First-principles data

crystal	functional	remark	result
amorphous Ta0.5Ti0.3La0.2O2.15	r2SCAN+rVV10	a learned potential made the glass	average Born effective charge of La 4.54 e; average Born effective charge of O -2.54 e; average Born effective charge of Ta 6.18 e; average Born effective charge of Ti 4.86 e
amorphous In0.47Sn0.31Si0.22O1.76	r2SCAN+rVV10	a learned potential made the glass	average Born effective charge of In 3.29 e; average Born effective charge of O -1.99 e; average Born effective charge of Si 3.31 e; average Born effective charge of Sn 3.95 e
amorphous Ta0.55Hf0.27Zr0.1Nb0.08O2.31	r2SCAN+rVV10	a learned potential made the glass	average Born effective charge of Hf 5.26 e; average Born effective charge of Nb 6.35 e; average Born effective charge of O -2.46 e; average Born effective charge of Ta 5.91 e; average Born effective charge of Zr 5.36 e
amorphous Ge0.44Se0.32As0.24	r2SCAN+rVV10	a learned potential made the glass	average Born effective charge of As -0.47 e; average Born effective charge of Ge 1.62 e; average Born effective charge of Se -1.91 e
an amorphous solid of 50.0% Na2O, 50.0% B2O3 by moles	r2SCAN+rVV10	a learned potential made the glass	average Born effective charge of B 1.84 e; average Born effective charge of Na 1.06 e; average Born effective charge of O -1.45 e
amorphous Se0.67Te0.18Ge0.15	r2SCAN+rVV10	a learned potential made the glass	average Born effective charge of Ge 2.47 e; average Born effective charge of Se -0.76 e; average Born effective charge of Te 0.78 e
amorphous Hf62La30Ta8 oxide	r2SCAN+rVV10	a learned potential made the glass	average Born effective charge of Hf 4.91 e; average Born effective charge of La 4.24 e; average Born effective charge of O -2.51 e; average Born effective charge of Ta 5.43 e
amorphous Si0.5Mg0.27Y0.23O1.61	r2SCAN+rVV10	a learned potential made the glass	average Born effective charge of Mg 2.07 e; average Born effective charge of O -1.83 e; average Born effective charge of Si 3.12 e; average Born effective charge of Y 3.60 e
amorphous Ti0.5Ta0.3Zr0.2O2.15	r2SCAN+rVV10	a learned potential made the glass	average Born effective charge of O -2.56 e; average Born effective charge of Ta 6.17 e; average Born effective charge of Ti 5.07 e; average Born effective charge of Zr 5.56 e
amorphous Hf75Si25 oxynitride with 50% N	r2SCAN+rVV10	a learned potential made the glass	average Born effective charge of Hf 4.81 e; average Born effective charge of N -3.04 e; average Born effective charge of O -2.54 e; average Born effective charge of Si 3.45 e
amorphous Zn0.55In0.24Ga0.21Ox	r2SCAN+rVV10	a learned potential made the glass	average Born effective charge of Ga 2.84 e; average Born effective charge of In 3.17 e; average Born effective charge of O -2.05 e; average Born effective charge of Zn 2.11 e
amorphous Se-Si (10 at.% Si, balance Se)	r2SCAN+rVV10	a learned potential made the glass	average Born effective charge of Se -0.25 e; average Born effective charge of Si 2.27 e
amorphous Se0.82Ge0.18	r2SCAN+rVV10	a learned potential made the glass	average Born effective charge of Ge 2.37 e; average Born effective charge of Se -0.52 e
amorphous Hf64Mg19Nb10Al7 oxide	r2SCAN+rVV10	a learned potential made the glass	average Born effective charge of Al 3.06 e; average Born effective charge of Hf 4.96 e; average Born effective charge of Mg 2.21 e; average Born effective charge of Nb 5.66 e; average Born effective charge of O -2.40 e
amorphous Se0.36Ge0.35Te0.29	r2SCAN+rVV10	a learned potential made the glass	average Born effective charge of Ge 2.28 e; average Born effective charge of Se -1.57 e; average Born effective charge of Te -0.79 e
amorphous Ba40B34Si26 oxide	r2SCAN+rVV10	a learned potential made the glass	average Born effective charge of B 2.00 e; average Born effective charge of Ba 2.63 e; average Born effective charge of O -1.77 e; average Born effective charge of Si 3.07 e